First-principles data

Crystal  Space group  Functional  Position of the ⁴A_2(⁴F) → ⁴T_1(⁴F) band of Co²⁺ [eV]  Co²⁺ ⁴A_2 → ⁴T_1(P) transition energy [eV]
chalcopyrite cadmium silicon diphosphide  -  NEVPT2  0.92  2.40
silver cadmium aluminum sulfide AgCd2AlS4  Pmn2_1  NEVPT2  0.75  2.31
Zn2AsI  I-42d  NEVPT2  0.61  2.22